DFT results

We ran DFT-r2SCAN on InAuNi2 (space group P4/mmm) and found that its real part of the dielectric function at 633 nm is -4.0 and its Im(ε) at 633 nm is 16.
We ran DFT-r2SCAN on YFeRh4Ga2 (space group P4/mmm) and found that its real part of the dielectric function at 633 nm is 8.2 and its Im(ε) at 633 nm is 24.
We ran DFT-r2SCAN on Zn5Cu2NbTi2 (space group P4/mbm) and found that its real part of the dielectric function at 633 nm is -2.7 and its Im(ε) at 633 nm is 26.
We ran DFT-r2SCAN on InAgPdTi (space group F-43m) and found that its real part of the dielectric function at 633 nm is 5.7 and its Im(ε) at 633 nm is 14.